At the r2SCAN level, Rh2HfIn (#225) shows a mean Rh Bader volume of 19.2 Å^3, a mean Hf Bader volume of 12.8 Å^3 and a mean In Bader volume of 15.6 Å^3.
At the r2SCAN level, MgZrCu2 (P63/mmc) shows a bulk resistivity times mean free path along the axis where the product is largest of 16.6 ×10⁻¹⁶ Ω m².
At the r2SCAN+rVV10 level, C12H18Cd3N12O2S4 (#2) shows a splitting of the top two valence bands of 0.01 eV.
According to r2SCAN, Co5Pt6Cu (#65) has a density of states at the Fermi level with spin-orbit coupling of 0.70 per eV per atom and a cohesive energy with SOC of 4.95 eV per atom.
According to r2SCAN, Co4Ni3 (#71) has a volume-normalized absorption cross section of a small nanosphere in water (400–700 nm) of 12 μm²/μm³ and a volume-normalized absorption cross section of a small nanosphere in water (700–1350 nm) of 3.7 μm²/μm³.
According to r2SCAN, Y4Rh2Pt (#166) has an Y 4d orbital occupancy per atom of 2.0, a band center ε_4d − E_F of occupied Y states of -2.26 eV, a Rh 4d orbital occupancy per atom of 8.4, a band center ε_4d − E_F of occupied Rh states of -2.44 eV, a Pt 5d orbital occupancy per atom of 9.0 and a band center ε_5d − E_F of occupied Pt states of -3.74 eV.
According to r2SCAN, BaV2SiO8 (#12) has a mean Ba Bader volume of 25.0 Å^3, a mean V Bader volume of 7.6 Å^3, a mean Si Bader volume of 2.5 Å^3 and a mean O Bader volume of 15.5 Å^3.
According to r2SCAN, Ag3CdF7 (#8) has an E_form of -1.57 eV per atom.